First-principles data

non-crystalline InGaZnO4, O atom (bonded to 1 In and 2 Ga; 3.32 Å from the defect) at an O vacancy holding two H (charge +2; as one H on metal and a hydroxyl; the missing O was bonded to 2 In and 1 Zn; nearest metals In at 2.0 Å, In at 2.3 Å, Zn at 2.7 Å, Ga at 3.4 Å and Ga at 3.6 Å) / DFT-r2SCAN (remark: not checked against measurements; a learned potential made the glass; the structure isn't a minimum in HSE06; without the cell's charged background, about 0.2 eV higher per unit of positive charge; with the core hole its sign may differ) / ΔE_B(O 1s, initial state) with respect to the pristine-film O average 0.09 eV / initial-state ΔBE(O 1s) vs. the same atom without the defect -0.04 eV